Computed values

Within PBEsol on r²SCAN geometries, substitutional Ga on the Ir site in amorphous Ir45Ta55 (arithmetic mean over sites) (remark: the same calculation in r2SCAN missed its lab check; a learned potential made the glass; only 2 sites gave a value; sites were chosen for an easy hop of the host's atom) is found to have a difference in vacancy-mediated diffusion activation energy from Ir self-diffusion, taken as barrier difference less vacancy binding energy of -0.23 eV.